Computed values

Crystal & Case & Functional & Remark & Ge 2p core-level binding energy shift from the defect-free crystal [eV] \\
\hline
alpha-Ge & defect pair of F in an interstitial position and F in an interstitial position, at the measured lattice, charge 0, atom: Ge with 4 Ge at 2.39 to 2.45 Å and 1 F at 2.65 Å, 2.6 Å from the defect & PBEsol ΔSCF on r2SCAN geometries & such values missed their lab check; one k-point can split like atoms by about 0.3 eV & -0.18 \\